We ran DFT-r2SCAN on the nickel aluminum silicide Ni5Al3Si2 (Cmcm, #63) and found that its reflectivity at 450 nm is 39 %, its reflectivity at 550 nm is 41 %, its reflectivity at 633 nm is 50 % and its reflectivity at 650 nm is 52 %. When Pt2SnBi (Pmmn) is calculated with DFT-r2SCAN, the reflectivity at 450 nm is 59 %, the reflectivity at 550 nm is 67 %, the reflectivity at 633 nm is 69 % and the reflectivity at 650 nm is 70 %. We ran r²SCAN+rVV10 on the tantalum niobium telluride Ta2NbTe6 (C2/m, #12) and found that its reflectivity at 450 nm is 36 %, its reflectivity at 550 nm is 38 %, its reflectivity at 633 nm is 39 % and its reflectivity at 650 nm is 39 %. We ran r²SCAN+rVV10 on the rubidium copper gold bromide Rb2Cu2AuBr6 (C2/m, #12) and found that its reflectivity at 450 nm is 13 %, its reflectivity at 550 nm is 12 %, its reflectivity at 633 nm is 13 % and its reflectivity at 650 nm is 15 %. We ran DFT-r2SCAN on intermetallic ScZrAg6 (C2/m, #12) and found that its reflectivity at 450 nm is 43 %, its reflectivity at 550 nm is 43 %, its reflectivity at 633 nm is 52 % and its reflectivity at 650 nm is 54 %. We ran DFT-r2SCAN on intermetallic Sc3ZrPt12 (P4/mmm, #123) and found that its reflectivity at 450 nm is 61 %, its reflectivity at 550 nm is 59 %, its reflectivity at 633 nm is 57 % and its reflectivity at 650 nm is 57 %. We ran DFT-r2SCAN on the barium zinc gallium silicide Ba2ZnGa4Si3 (P-4m2, #115) and found that its reflectivity at 450 nm is 57 %, its reflectivity at 550 nm is 59 %, its reflectivity at 633 nm is 60 % and its reflectivity at 650 nm is 60 %. We ran DFT-r2SCAN on the yttrium zirconium nitride Y3ZrN4 (Cmmm, #65) and found that its reflectivity at 450 nm is 22 %, its reflectivity at 550 nm is 11 %, its reflectivity at 633 nm is 2 % and its reflectivity at 650 nm is 1 %.